α-cristobalite SiO2(101) with 4.9 Si-CH3 per nm², surface C atom (bonded to 3 H, and to N of the adsorbate; 1.9 Å above the adsorbate-free surface's top heavy atom) beside reacted N2O (turned into CH3N2O (with CH3 from the slab, on Si)), coverage 0.61 per nm²
functional: r2SCAN on r2SCAN+rVV10 geometries
remark: other products may be lower
atoms-in-molecules (AIM) charge on C in the ground state: 0.31 e
Bader charge of C with the core hole (hole charge included): -0.79 e